Formula	Space group	Case	Method	Remark	Result	measured
mercury zinc selenide Hg₅Zn₂Se₇	P1, triclinic	S replacing Se (site 2 of 4), 1 out of 14	SevenNet-0 (machine-learned potential)	-	substitutional energy 0.09 eV	-
cubic barium disilicide	-	Cs replacing Ba, 1 out of 16	PET-OMat-S+D3(BJ) (machine-learned potential)	-	substitutional energy 1.67 eV	-
niobium nickel indium carbide Nb₄NiInC₂	P6̄m2, hexagonal	-	DFT-PBEsol	without LO-TO splitting	top zone-centre optical mode 640 cm-1	-
Ga₃Bi intermetallic	P6₃/mmc, hexagonal	(101̄0) facet, 17.1 Å slab	DFT-PBEsol	-	mean nearest-neighbour distance 2.875 Å; distance between the top and bottom atomic planes of the slab 14.88 Å; shortest nearest-neighbor distance 2.809 Å	-
lithium erbium sulfide LiErS₂	R3̄m, rhombohedral	(112̄0) facet, 3.9 Å slab	DFT-PBEsol	-	net magnetic moment μ 0.75 Bohr magnetons per atom	-
Li5AgI6	P31m	-	DFT-PBEsol	-	enthalpy of formation -1.20 eV atom⁻¹	-
Ta₃Mo₅ intermetallic	R3m, rhombohedral	neutral Ta on the Mo site (site 1 of 5), simulation box of 32 atoms	rVV10	-	electronic DOS in a window of about ±0.4 eV centered on the Fermi energy 0.602 states/eV per atom	-
LaYIrGa	-	(010) film, about 10 Å thick (on the ordered crystal's own axes), with Al for the outermost Ga	DFT-r2SCAN	-	electronic DOS in a window of about ±0.2 eV centered on the Fermi energy 0.790 states/eV per atom	-
NiPd₅Sn₈ intermetallic	P1, triclinic	-	MACE-MPA-0 (machine-learned potential)	-	isotropic aggregate V_S 1.842 km/s; Debye temperature (elastic) 224.2 K	-
Ru7CoAl8	Cmmm	-	AM05	-	electronic DOS in a window of about ±0.4 eV centered on the Fermi energy 0.752 states/eV per atom	-
calcium gallium germanide Ca₅GaGe₂	I4/mcm, tetragonal	-	rVV10	doubtful: the average over energy may be far from the value at the Fermi level itself, and can even change the other way	electronic DOS in a window of about ±0.4 eV centered on the Fermi energy 0.663 states/eV per atom	-
Ba₂PN₃	P1̄, triclinic	(001) facet, 6.3 Å slab	DFT (LDA)	doubtful: it includes the strain energy of another functional's geometry	specific surface energy 0.99 J/m²	-
barium copper telluride BaCu₂Te₂	Pnma, orthorhombic	Sb replacing Te (site 1 of 2), 1 out of 16	DFT-HSE06	-	calculated largest eigenvalue gap in the neighborhood of the Fermi level 1.058 eV; calculated energy gap between occupied and unoccupied states 0.000 eV	-
In3Ga4AsSb6	Cm	neutral Ga vacancy (site 3 of 4), 42-atom cell, from the pure elements	r²SCAN+rVV10	doubtful: it includes the strain energy of another functional's geometry	energy of formation 2.57 eV	-
magnesium yttrium hafnium oxide MgY₂HfO₆	R3, rhombohedral	neutral Y-site vacancy (site 2 of 2), relative to the pure elements, supercell of 40 atoms	r²SCAN-L	doubtful: it includes the strain energy of another functional's geometry	energy of formation 12.65 eV	-
titanium aluminum oxide Ti₃AlO	Cmcm, orthorhombic	neutral Al-site vacancy, relative to the pure elements, supercell of 30 atoms	DFT-PBEsol	-	energy of formation 2.86 eV	-
ZrTiCu intermetallic	I4mm, tetragonal	-	DFT-r2SCAN	-	electronic DOS in a window of about ±0.2 eV centered on the Fermi energy 0.572 states/eV per atom; average Fermi velocity 3.444 10⁵ m/s	-
hafnium tantalum niobium carbide Hf₃Ta₂NbC₆	P3̄m1, trigonal	Pb replacing Hf (site 2 of 2), 1 out of 9	DFT-HSE06	-	substitutional energy 8.85 eV	-
iron cobalt palladium phosphide FeCoPd₂P₂	P4̄m2, tetragonal	-	PBEsol+DMFT	-	largest persistent d-electron local moment in the paramagnet 0.275 μB; largest equal-time local magnetic moment of any d shell 1.671 μB; QP mass enhancement 1.289	-
PbSn4S5	I4	(100) surface, 9.1 Å film	DFT (LDA)	doubtful: the cells may differ in a second way, such as a distortion that only some of them made, so their differences needn't come from the stated change	calculated bandgap 1.07 eV	-
barium titanate	Amm2, orthorhombic	Ru replacing Ti, 1 out of 6	DFT-HSE06	doubtful: the cell isn't fully relaxed	substitutional energy 6.83 eV	-
rock-salt thorium monocarbide	-	(001) facet, 10.6 Å slab	rMS-RPBEl	-	calculated bandgap 0.00 eV	bulk ThC (Fm-3m): band gap = 0 eV (a metal, no gap)
lithium barium bismuth chloride LiBaBiCl₆	P312, trigonal	-	DFT-PBEsol	-	CBM effective mass 0.80 m₀	-
pyrite-type SiN₂	-	Ru replacing Si, 1 out of 16	DFT-PBEsol	-	net spin magnetic moment per cell 2 μB; maximum local spin moment 0.958 μB	-
Ag2NiO2	R-3m	-	WC	-	electronic DOS in a window of about ±0.4 eV centered on the Fermi energy 0.470 states/eV per atom; maximum local spin moment 0.437 μB	-
WNb₂SiGe₅	C2, monoclinic	-	PET-OMAD-S (machine-learned potential)	-	Voigt–Reuss–Hill shear modulus 109.4 GPa; aggregate Young's modulus Y (VRH) 267.8 GPa; highest zone-center phonon frequency of the computed cell 354.8 cm-1; E_mix (ref. Nb₂WSi₆ and Nb₂WGe₆, both C222) 7.978 meV atom⁻¹; Poisson's ratio ν_H in the Hill approximation 0.224; longitudinal wave speed c_L in a polycrystal 5.782 km/s	-
ScBaP₂O₈	P3̄m1, trigonal	neutral P-site vacancy, relative to the pure elements, supercell of 36 atoms	DFT (LDA)	doubtful: it includes the strain energy of another functional's geometry	energy of formation 14.31 eV	-
molybdenum rhenium sulfide MoReS₄	Pm, monoclinic	2D form, 1L	r²SCAN+D3(BJ)	-	E_vac − E_VBM 4.89 eV	-
tungsten titanium molybdenum telluride W₂TiMoTe₈	P1, triclinic	neutral W-site vacancy, simulation box of 24 atoms	SOGGA	-	electronic DOS in a window of about ±0.4 eV centered on the Fermi energy 0.717 states/eV per atom	-
Ti₄AgAl₅ intermetallic	P4/mmm, tetragonal	(110) facet, 4.0 Å slab	vdW-DF3-opt1	-	work function Φ 4.04 eV	-
magnesium telluride	P4₂/mnm, tetragonal	(100) facet, 15.5 Å slab	DFT-PBEsol	-	specific surface energy 0.22 J/m²	-
cobalt nickel chromium sulfide CoNiCr₄S₈	I4̄m2, tetragonal	neutral Ni on the S site (next to 1 Co and 3 Cr), simulation box of 28 atoms	DFT-PBEsol	doubtful	electronic DOS in a window of about ±0.4 eV centered on the Fermi energy 0.723 states/eV per atom; spin polarization ratio near the Fermi energy 11.78 %; net spin magnetic moment per cell 11.71 μB; maximum local spin moment 2.563 μB	-